Simulation summary

Al3GaZn4Ca2 in P-4m2, no. 115
functional: DFT (r2SCAN)
mean Bader effective charge Q_B of Ca: 1.37 e
mean Bader effective charge Q_B of Zn: -1.08 e
mean Bader effective charge Q_B of Ga: -0.43 e
mean Bader effective charge Q_B of Al: 0.67 e

ScCaCsF6 in Imma, no. 74
functional: DFT (r2SCAN)
mean Bader effective charge Q_B of Cs: 0.95 e
mean Bader effective charge Q_B of Ca: 1.68 e
mean Bader effective charge Q_B of Sc: 2.25 e
mean Bader effective charge Q_B of F: -0.81 e

PtYLiGe2 in I-4m2, no. 119
functional: DFT (r2SCAN)
mean Bader effective charge Q_B of Li: 0.85 e
mean Bader effective charge Q_B of Y: 1.72 e
mean Bader effective charge Q_B of Pt: -1.29 e
mean Bader effective charge Q_B of Ge: -0.64 e

Ra2LaC3O9F in P2_1/m, no. 11
functional: DFT (r2SCAN)
mean Bader effective charge Q_B of Ra: 1.73 e
mean Bader effective charge Q_B of La: 2.31 e
mean Bader effective charge Q_B of C: 2.34 e
mean Bader effective charge Q_B of O: -1.33 e
mean Bader effective charge Q_B of F: -0.84 e

PtCaGe in Pnma, no. 62
functional: DFT (r2SCAN)
mean Bader effective charge Q_B of Ca: 1.40 e
mean Bader effective charge Q_B of Pt: -1.36 e
mean Bader effective charge Q_B of Ge: -0.04 e

SnNaCsI6 in P312, no. 149
functional: r²SCAN+rVV10
mean Bader effective charge Q_B of Cs: 0.84 e
mean Bader effective charge Q_B of Na: 0.86 e
mean Bader effective charge Q_B of Sn: 1.37 e
mean Bader effective charge Q_B of I: -0.51 e

ThZnN2 in R-3m, no. 166
functional: DFT (r2SCAN)
mean Bader effective charge Q_B of Zn: 0.83 e
mean Bader effective charge Q_B of Th: 2.53 e
mean Bader effective charge Q_B of N: -1.68 e

GaAu4MgSc2 in R-3m, no. 166
functional: DFT (r2SCAN)
mean Bader effective charge Q_B of Sc: 1.67 e
mean Bader effective charge Q_B of Mg: 1.61 e
mean Bader effective charge Q_B of Au: -1.31 e
mean Bader effective charge Q_B of Ga: 0.28 e

C17H16INO2 in P2_1, no. 4
functional: r²SCAN+rVV10
mean Bader effective charge Q_B of C: 0.14 e
mean Bader effective charge Q_B of H: 0.08 e
mean Bader effective charge Q_B of O: -1.20 e
mean Bader effective charge Q_B of N: -1.33 e
mean Bader effective charge Q_B of I: 0.09 e

C6H8FeN4O3 in P-1, no. 2
functional: r²SCAN+rVV10
mean Bader effective charge Q_B of Fe: 1.04 e
mean Bader effective charge Q_B of C: 0.53 e
mean Bader effective charge Q_B of O: -0.73 e
mean Bader effective charge Q_B of N: -0.67 e
mean Bader effective charge Q_B of H: 0.08 e

ordered TlI0.25Br0.75 in Cmmm, no. 65
functional: r²SCAN+rVV10
mean Bader effective charge Q_B of Tl: 0.65 e
mean Bader effective charge Q_B of I: -0.57 e
mean Bader effective charge Q_B of Br: -0.67 e

C5H6N4O in P2_1, no. 4
functional: r²SCAN+rVV10
mean Bader effective charge Q_B of C: 0.70 e
mean Bader effective charge Q_B of H: 0.31 e
mean Bader effective charge Q_B of O: -0.80 e
mean Bader effective charge Q_B of N: -1.14 e

LiRhP2O7 in P21
functional: DFT (r2SCAN)
mean Bader effective charge Q_B of Li: 0.92 e
mean Bader effective charge Q_B of Rh: 1.56 e
mean Bader effective charge Q_B of P: 3.88 e
mean Bader effective charge Q_B of O: -1.46 e

Ag3Ca4F12 in Im-3, no. 204
functional: DFT (r2SCAN)
mean Bader effective charge Q_B of Ag: 0.94 e
mean Bader effective charge Q_B of Ca: 1.68 e
mean Bader effective charge Q_B of F: -0.80 e

C20H20AsF6O4S12 in P-1, no. 2
functional: r²SCAN+rVV10
mean Bader effective charge Q_B of C: 0.05 e
mean Bader effective charge Q_B of H: 0.08 e
mean Bader effective charge Q_B of As: 3.26 e
mean Bader effective charge Q_B of O: -1.10 e
mean Bader effective charge Q_B of S: 0.23 e
mean Bader effective charge Q_B of F: -0.70 e

Sn3RuY in I4mm, no. 107
functional: DFT (r2SCAN)
mean Bader effective charge Q_B of Y: 1.69 e
mean Bader effective charge Q_B of Ru: -1.07 e
mean Bader effective charge Q_B of Sn: -0.21 e

Y3AgS in Pnma
functional: r²SCAN+rVV10
mean Bader effective charge Q_B of Y: 1.36 e
mean Bader effective charge Q_B of Ag: -2.30 e
mean Bader effective charge Q_B of S: -1.79 e

Zn2LaP2 in P-3m1, no. 164
functional: DFT (r2SCAN)
mean Bader effective charge Q_B of La: 1.52 e
mean Bader effective charge Q_B of Zn: 0.56 e
mean Bader effective charge Q_B of P: -1.32 e

NbSbF10 in P-1
functional: r²SCAN+rVV10
mean Bader effective charge Q_B of Nb: 3.12 e
mean Bader effective charge Q_B of Sb: 3.41 e
mean Bader effective charge Q_B of F: -0.65 e

La2CuNiO6 in R-3
functional: r²SCAN+U
mean Bader effective charge Q_B of La: 2.17 e
mean Bader effective charge Q_B of Cu: 1.32 e
mean Bader effective charge Q_B of Ni: 1.45 e
mean Bader effective charge Q_B of O: -1.18 e

SnAu3Ca4 in Pmm2, no. 25
functional: DFT (r2SCAN)
mean Bader effective charge Q_B of Ca: 1.39 e
mean Bader effective charge Q_B of Au: -1.42 e
mean Bader effective charge Q_B of Sn: -1.29 e

SnRa2Te2S2 in P2_1/m, no. 11
functional: r²SCAN+rVV10
mean Bader effective charge Q_B of Ra: 1.51 e
mean Bader effective charge Q_B of Sn: 1.11 e
mean Bader effective charge Q_B of Te: -0.90 e
mean Bader effective charge Q_B of S: -1.17 e

RbZnPuTe3 in Cmcm
functional: r²SCAN+rVV10
mean Bader effective charge Q_B of Rb: 0.80 e
mean Bader effective charge Q_B of Zn: 0.52 e
mean Bader effective charge Q_B of Pu: 1.59 e
mean Bader effective charge Q_B of Te: -0.97 e

In9Ir4Sc11 in Cmmm, no. 65
functional: DFT (r2SCAN)
mean Bader effective charge Q_B of Sc: 1.47 e
mean Bader effective charge Q_B of Ir: -2.00 e
mean Bader effective charge Q_B of In: -0.90 e

Bi2Sr2O2Se3 in C2/m, no. 12
functional: DFT (r2SCAN)
mean Bader effective charge Q_B of Sr: 1.59 e
mean Bader effective charge Q_B of Bi: 1.36 e
mean Bader effective charge Q_B of O: -1.34 e
mean Bader effective charge Q_B of Se: -1.07 e

AlCo5Sc12 in Immm, no. 71
functional: DFT (r2SCAN)
mean Bader effective charge Q_B of Sc: 1.19 e
mean Bader effective charge Q_B of Co: -2.36 e
mean Bader effective charge Q_B of Al: -2.54 e

AlNb2Sb3 in P-4m2, no. 115
functional: DFT (r2SCAN)
mean Bader effective charge Q_B of Nb: 0.73 e
mean Bader effective charge Q_B of Al: 1.04 e
mean Bader effective charge Q_B of Sb: -0.83 e

AlTa2Ti in P4/mmm, no. 123
functional: DFT (r2SCAN)
mean Bader effective charge Q_B of Ti: 1.06 e
mean Bader effective charge Q_B of Ta: -0.42 e
mean Bader effective charge Q_B of Al: -0.22 e

C20H17O2P in Cc
functional: r²SCAN+rVV10
mean Bader effective charge Q_B of C: -0.09 e
mean Bader effective charge Q_B of H: 0.08 e
mean Bader effective charge Q_B of P: 3.20 e
mean Bader effective charge Q_B of O: -1.36 e

Ru6La2CaP6 in Immm, no. 71
functional: DFT (r2SCAN)
mean Bader effective charge Q_B of Ca: 1.45 e
mean Bader effective charge Q_B of La: 1.60 e
mean Bader effective charge Q_B of Ru: -0.21 e
mean Bader effective charge Q_B of P: -0.56 e

Zn2Pt3Ti in P-3m1, no. 164
functional: DFT (r2SCAN)
mean Bader effective charge Q_B of Ti: 1.66 e
mean Bader effective charge Q_B of Pt: -0.96 e
mean Bader effective charge Q_B of Zn: 0.61 e

GdNi in Cmcm
functional: DFT (r2SCAN)
mean Bader effective charge Q_B of Gd: 1.27 e
mean Bader effective charge Q_B of Ni: -1.27 e